Computed values

Within DFT-LDA, tetragonal Cu2 Ni1 Pb1 S4 (I-4) ([001] axis strained uniaxially by +1.6%) is found to have a density of states within about 0.2 eV of the Fermi level of 0.694 states/eV per atom.

Within DFT (PBE), Au4In3Sn (Pmm2) (-1.5% biaxial strain in the (010) plane) (remark: doubtful: the k-mesh, or the interpolation on it, may be too coarse) is found to have a density of states within about 0.2 eV of the Fermi level of 0.333 states/eV per atom.

trigonal Se2 Te2 W1 Zr1 (P3m1) was studied in optB86b-vdW, where its density of states within about 0.2 eV of the Fermi level equals 0.465 states/eV per atom.

Within DFT (PBEsol), Sn3Si5 (R3m) (on the lattice of Ge3Si5) is found to have a density of states within about 0.2 eV of the Fermi level of 0.102 states/eV per atom.

Within r2SCAN meta-GGA, orthorhombic Mo2 Nb1 P4 Ta1 (Amm2) (-1.5% biaxial strain parallel to (001)) is found to have a density of states within about 0.2 eV of the Fermi level of 0.438 states/eV per atom, an energy relative to the unstrained cell of 9.174 meV/atom and a mean in-plane stress, positive in tension of -6.544 GPa.

Within PBE+D3(BJ), tetragonal Se1 W2 (P4/nmm) (same cell size and shape as Ta2Se) is found to have a density of states within about 0.2 eV of the Fermi level of 0.867 states/eV per atom.

Within DFT (PBE), Fe2Co3Pt3 (Fmmm) (on the lattice of Fe2Co3Ni3) is found to have a density of states within about 0.2 eV of the Fermi level of 0.908 states/eV per atom and a largest spin moment on one atom of 2.588 μB.

orthorhombic Nb1 Pt1 Si2 (Pmmm) was studied in DFT (PBE), where its density of states within about 0.2 eV of the Fermi level equals 0.582 states/eV per atom and its mean Fermi velocity equals 4.884 10⁵ m/s.

rhombohedral N1 O1 Zr2 (R-3m) was studied in RPBE, where its density of states within about 0.2 eV of the Fermi level equals 0.394 states/eV per atom and its mean Fermi velocity equals 7.135 10⁵ m/s.

Within DFT (PBEsol), hexagonal Cu1 Ti1 (P-6m2) (at a pressure of 7.5 GPa) is found to have a density of states within about 0.2 eV of the Fermi level of 0.972 states/eV per atom and a mean Fermi velocity of 3.143 10⁵ m/s.

Within DFT (PBE), rhombohedral Hg4 Sb1 (R-3m) (at a pressure of 4.5 GPa) is found to have a density of states within about 0.2 eV of the Fermi level of 0.361 states/eV per atom.

Ta2Nb2CN3 (I4/mmm) (+3% biaxial strain in the (001) plane) was studied in optB88-vdW, where its density of states within about 0.2 eV of the Fermi level equals 0.493 states/eV per atom.

ZrNiSi2 (P4/mmm) was studied in DFT (PBEsol), where its density of states within about 0.2 eV of the Fermi level equals 0.469 states/eV per atom and its mean Fermi velocity equals 4.787 10⁵ m/s.

Within r2SCAN meta-GGA, cubic Mg1 O6 Re1 Sr2 (Fm-3m) is found to have a density of states within about 0.2 eV of the Fermi level of 0.334 states/eV per atom, a spin polarisation near the Fermi level of 99.61 % and a largest spin moment on one atom of 0.475 μB.

Within DFT (PBEsol), B2 CoFe is found to have a density of states within about 0.2 eV of the Fermi level of 0.760 states/eV per atom, a mean Fermi velocity of 3.703 10⁵ m/s, a spin polarisation near the Fermi level of -59.31 %, a shear modulus (Hill average) of 98.72 GPa, a Young's modulus (Hill average) of 256.9 GPa and an elastic constant C11 of 290.5 GPa.

Within DFT (PBEsol), hexagonal Co6 Ni1 Pt1 (P-6m2) ([0001] axis strained uniaxially by +0.8%) is found to have a density of states within about 0.2 eV of the Fermi level of 0.700 states/eV per atom, a spin polarisation near the Fermi level of -53.89 %, a largest spin moment on one atom of 1.689 μB, an energy relative to the unstrained cell of 0.802 meV/atom and a uniaxial stress, positive in tension of 3.021 GPa.